Calculated properties

- KNiPS4 (P4_2/mnm): r2SCAN+rVV10 mean on site force constant (K) 27 N/m, mean on site force constant (Ni) 211 N/m, mean on site force constant (P) 391 N/m, mean on site force constant (S) 165 N/m
- Ba2Si5N8 (Pmn2_1): DFT (r2SCAN) mean on site force constant (Ba) 121 N/m, mean on site force constant (Si) 552 N/m, mean on site force constant (N) 378 N/m
- BaSnTeO6 (P-31c): DFT (r2SCAN) mean on site force constant (Ba) 84 N/m, mean on site force constant (Sn) 440 N/m, mean on site force constant (Te) 736 N/m, mean on site force constant (O) 226 N/m
- SrGeS2 (Pmc21): DFT (r2SCAN) mean on site force constant (Sr) 80 N/m, mean on site force constant (Ge) 116 N/m, mean on site force constant (S) 94 N/m
- NaZnSiO3(OH) (P212121): DFT (r2SCAN) mean on site force constant (Na) 40 N/m, mean on site force constant (Zn) 197 N/m, mean on site force constant (H) 200 N/m, mean on site force constant (Si) 746 N/m, mean on site force constant (O) 325 N/m
- scandium monotelluride (P6_3/mmc): DFT (r2SCAN) mean on site force constant (Sc) 79 N/m, mean on site force constant (Te) 118 N/m
- sodium iodate (Pnma): DFT (r2SCAN) mean on site force constant (Na) 53 N/m, mean on site force constant (I) 633 N/m, mean on site force constant (O) 215 N/m
- Mg3MoN4 (Pmn21): DFT (r2SCAN) mean on site force constant (Mg) 163 N/m, mean on site force constant (Mo) 739 N/m, mean on site force constant (N) 276 N/m
- BaSrCaSeO6 (F-43m): DFT (r2SCAN) mean on site force constant (Ba) 127 N/m, mean on site force constant (Sr) 65 N/m, mean on site force constant (Ca) 188 N/m, mean on site force constant (Se) 650 N/m, mean on site force constant (O) 200 N/m
- Na2O (Fm-3m): DFT (r2SCAN) mean on site force constant (Na) 67 N/m, mean on site force constant (O) 94 N/m
- arsenic triselenide (C2/m): r2SCAN+rVV10 mean on site force constant (As) 107 N/m, mean on site force constant (Se) 93 N/m
- NaScAs2O7 (C2): DFT (r2SCAN) mean on site force constant (Na) 60 N/m, mean on site force constant (Sc) 254 N/m, mean on site force constant (As) 788 N/m, mean on site force constant (O) 279 N/m